Simulation summary

Compound  Space group  Case  Theory  Remark  Result  lab value
Sc5TiAs6  C2/m  neutral Sc vacancy (site 2 of 3), 36-atom cell  HSE03  -  N(E) within ~0.4 eV of EF 0.163 states/eV per atom  -
CrPd14Te  P4/mmm  neutral tellurium antisite on the palladium site (site 1 of 5), 32-atom cell  rMS-RPBEl  -  N(E) within ~0.4 eV of EF 1.104 states/eV per atom; spin polarization near EF 15.71 %; max. atomic spin moment ms 3.289 μ_B  -
HfTi2N(100) slab  Cmmm  4.6 Å film  HSE06 hybrid DFT  -  workfunction 4.34 eV  -
Mg3NiIn3Ge2  P31m  neutral vacancy on the indium sublattice, 27-atom cell, from the pure elements  r2SCAN meta-GGA  doubtful  formation enthalpy 1.02 eV  -
PdTe2O5  C2/c  neutral vacancy on the oxygen sublattice (site 1 of 3), 32-atom cell  HSE06 hybrid DFT  -  average outward movement of the atoms coordinating the defect site -0.320 Å; maximum host-atom displacement 0.360 Å  -
Ni2InO4  I4_1/amd  sulfur atom occupying an oxygen lattice site, 1 in 16  r2SCAN meta-GGA  -  N(E) within ~0.4 eV of EF 0.312 states/eV per atom; spin polarization near EF 98.83 %; net magnetic moment of the simulation cell (spin only) 12 μ_B; max. atomic spin moment ms 1.565 μ_B  -
Zr2Pd9Zn  P4/mmm  scandium atom occupying a zirconium lattice site, 1 in 4  GGA-PBEsol  -  substitutional energy 0.10 eV  -
MgCd4S5  I-4  -  HSE06 hybrid DFT  -  theoretical widest band gap in the vicinity of the Fermi level 2.567 eV; theoretical HOMO-LUMO gap 2.567 eV  -
Mg3Ag2Ga9  C2/m  -  WC  -  theoretical bandgap 0.00 eV  -
CrAg3Se4  P-43m  -  r2SCAN meta-GGA  -  cell parameter a 6.210 Å  -
akimotoite (magnesium metasilicate)  -  selenium atom occupying a magnesium lattice site, 1 in 14  r²SCAN+rVV10  -  substitutional energy 9.27 eV  -
Hf2S3  R-3  -  r²SCAN+SOC  doubtful: it includes the strain energy of another functional's geometry  ΔHf -1.74 eV/atom  -
Ca2Pt4AgGa3  P-4m2  neutral vacancy on the platinum sublattice (site 3 of 3), 40-atom cell  r2SCAN meta-GGA  -  N(E) within ~0.4 eV of EF 0.342 states/eV per atom  -
Ti3AuAl2  P4/mmm  -  r2SCAN meta-GGA  -  ΔHf -0.45 eV/atom  -
iron(II,III) oxide (Fe3O4)  Fd-3m  -  PBEsol+SOC  doubtful: the cells may be in different spin or electronic states, so their differences needn't come from the stated change  N(E) within ~0.4 eV of EF 0.867 states/eV per atom; max. atomic spin moment ms 3.353 μ_B  ordered moment 3.6 μB (single crystal, for Fe, 298 K, B (octahedral) site, possibly 1.2% Ti, room temperature uncertain)
ScBiSe(110) slab  P4/nmm  8.1 Å film  GGA-PBEsol  -  workfunction 3.76 eV  -
RbNaMg2P2  P4mm  barium atom occupying a rubidium lattice site, 1 in 8  SOGGA  doubtful  net magnetic moment of the simulation cell (spin only) 0.498 μ_B; max. atomic spin moment ms 0.018 μ_B  -
Pt3TeS2Se3  P3m1  neutral vacancy on the selenium sublattice (site 1 of 3), 36-atom cell, from the pure elements  BEEF-vdW  doubtful: it includes the strain energy of another functional's geometry  formation enthalpy 0.78 eV  -
LaAgCu  -  film with its surfaces parallel to the (110) planes, about 8 Å thick (on the ordered crystal's own axes), with Y for the outermost La  HISS  -  N(E) within ~0.2 eV of EF 0.517 states/eV per atom  -
Ba2CuP2O8  -  film with its surfaces parallel to the (001) planes, about 13 Å thick, with Se for the outermost O  GGA-PBEsol  -  average nearest-neighbor distance 1.847 Å; out-of-plane distance between the outermost atoms 13.82 Å; dNN between a substituted site and the rest of the film 2.152 Å  -
Y3Rh2AuZn3  P31m  -  v2-sregTM  -  N(E) within ~0.4 eV of EF 0.586 states/eV per atom  -
SrIn5(10-10) slab  P6/mmm  13.4 Å film  HSEsol  -  N(E) within ~0.2 eV of EF 0.568 states/eV per atom  -
SrNi2In2  C2/m  -  DFT-LDA  doubtful: it includes the strain energy of another functional's geometry  ΔHf -0.29 eV/atom  -
InGeS3  -  tellurium atom occupying a sulfur lattice site in a sheet, 16.7% Te  r2SCAN meta-GGA  doubtful  ionization potential (IP) 6.36 eV  -